Formula & Symmetry & Theory & Total magnetic moment per atom [Bohr magnetons per atom] \\
\hline
orthorhombic Ba$_2$MnS$_3$ & No. 63 & r2SCAN+rVV10 & 0.0 \\
orthorhombic ZrV$_6$Ga$_6$ & No. 71 & r2SCAN & 0.1 \\
LiPb2US5 & Cmc21 & r2SCAN+rVV10 & 0.0 \\
monoclinic Fe(SeO$_3$)F & No. 14 & r2SCAN+U & 0.0 \\
monoclinic Na$_2$Cu$_2$NpS$_4$ & No. 12 & r2SCAN & 0.3 \\
Cs2PtAs & Amm2 & r2SCAN+rVV10 & 0.0 \\
MnSn2Cl6 & P42/mnm & r2SCAN+U+rVV10 & 0.0 \\
tetragonal MnI$_2$Br$_5$ & No. 79 & r2SCAN+rVV10 & 0.0 \\